We ran DFT (r2SCAN) on silver platinum gold fluoride (AgPtAuF₆) (P3̄1c, No. 163) and found that its mean electron mass is 0.62 electron masses.

We ran DFT (r2SCAN) on lithium americium titanium oxide (LiAmTi₂O₆) (Pmc2₁, No. 26) and found that its mean electron mass is 9.50 electron masses.

We ran DFT (r2SCAN) on Li₂SeO₄·H₂O (P2₁, No. 4) and found that its mean electron mass is 0.73 electron masses.

When cadmium zinc palladium fluoride (CdZnPdF₆) (P3̄1c, No. 163) is calculated with DFT (r2SCAN), the mean electron mass is 29.00 electron masses.

When thallium yttrium neptunium selenide (Tl₂YNpSe₄) (P2/m, No. 10) is calculated with r2SCAN+rVV10, the mean electron mass is 0.66 electron masses.

We ran r2SCAN+rVV10 on C₄H₁₄CaN₂O₇ (P1̄, No. 2) and found that its mean electron mass is 4.00 electron masses.

We ran r2SCAN+rVV10 on CsLi₂N₃H₆ (Cmcm, No. 63) and found that its mean electron mass is 0.48 electron masses.

We ran DFT (r2SCAN) on PbEu(OH)2Br2 (Cm) and found that its mean electron mass is 0.78 electron masses.